Computed values

monoclinic ordered Mg<sub>0.25</sub>Zn<sub>0.25</sub>Cd<sub>0.5</sub>Te (Cm) (+1.5% biaxial strain in the (010) plane) was studied in r2SCAN, where its longest Cd–X distance (X = first-shell neighbor) equals 2.881 Å and its out-of-plane strain ε<sub>⊥</sub> for the (010) orientation equals -1.232 %.